Calculated properties

r²SCAN+U+rVV10 predicts that AgPbMnBr6 in P312 has an E_form of -0.82 eV/atom.